DFT results

YMg11In [C2/m] / r2SCAN / reflectivity at 450 nm: 80 % / reflectivity at 550 nm: 78 % / reflectivity at 633 nm: 78 % / reflectivity at 650 nm: 78 %
C14 Laves phase DyRe$_{2}$ / r2SCAN / 11 component of the elastic stiffness tensor in Voigt notation: 308 GPa / 12 component of the elastic stiffness tensor in Voigt notation: 181 GPa / 13 component of the elastic stiffness tensor in Voigt notation: 164 GPa / 33 component of the elastic stiffness tensor in Voigt notation: 316 GPa / 44 component of the elastic stiffness tensor in Voigt notation: 35.4 GPa
tetragonal Mg-Au-In compound Mg$_{3}$Au$_{12}$In [P4/mmm, No. 123] / r2SCAN / wavelength at the reflectance minimum: 490 nm / reflectance R(λ$_{dip}$): 55 %
tetragonal strontium zinc gallium germanide Sr$_{2}$ZnGa$_{4}$Ge$_{3}$ [P$\bar{4}$m2, No. 115] / r2SCAN / reflectivity at 450 nm: 60 % / reflectivity at 550 nm: 63 % / reflectivity at 633 nm: 61 % / reflectivity at 650 nm: 61 %
Ba2InSnTe5 [Cmc21] / HSE06 / calculated bandgap: 0.0 eV
monoclinic Al$_{2}$SeSCl$_{2}$ [Cm, No. 8] / r²SCAN+rVV10 / calculated minimum direct energy gap: 4.09 eV
Hf2Co2Ir2ZnAl [P-4m2] / r2SCAN / 5d orbital population per Hf atom (occupied states): 3.2 / Hf 5d-band center vs. E$_{F}$ (occupied states): -2.99 eV / 3d orbital population per Co atom (occupied states): 7.9 / Co 3d-band center vs. E$_{F}$ (occupied states): -1.85 eV / 5d orbital population per Ir atom (occupied states): 8.1 / Ir 5d-band center vs. E$_{F}$ (occupied states): -3.13 eV
KCdVBr6 [C2/c] / r²SCAN+U+rVV10 / EFG tensor eigenvalue V$_{zz}$ for V: 6.75 ×10²¹ V/m² / quadrupole asymmetry parameter for vanadium: 0.63 / unsigned quadrupole coupling constant (QCC) of V: 8.49 MHz / highest nuclear quadrupole resonance frequency of vanadium: 1.74 MHz
monoclinic Ag-In-Sn compound Ag$_{8}$InSn$_{2}$ [C2/m, No. 12] / r2SCAN / ε′(633 nm): -12 / ε$_{2}$ at 633 nm: 19
monoclinic C$_{2}$S$_{2}$Cl$_{4}$ [P2$_{1}$/c, No. 14] / r²SCAN+rVV10 / density-of-states mass of conduction electrons: 5.5 m_e / CB effective density of states at 300 K: 3.2e+20 per cm³ / energy separation to the next conduction band: 0.00 eV / hole effective mass: 21 m_e / hole density-of-states effective mass: 21 m_e / effective density of states in the valence band at 300 K: 2.4e+21 per cm³
orthorhombic Mg$_{2}$SnGeN$_{4}$ [Pmn2$_{1}$, No. 31] / r2SCAN / bandgap pressure coefficient α$_{P}$: 39.9 meV/GPa / calculated band-gap deformation potential dE_g/d ln V: -5.90 eV / calculated volume deformation potential of the minimum direct band gap: -5.90 eV / bulk modulus: 148 GPa
SrWON2 [P1] / r2SCAN / bulk modulus divided by modulus of rigidity: 1.74 / longitudinal sound velocity: 5.73 km/s / S-wave velocity V$_{S}$: 3.27 km/s / Debye velocity: 3.64 km/s / Debye temperature θ$_{D}$: 462 K / κ$_{min}$: 1.2 W/mK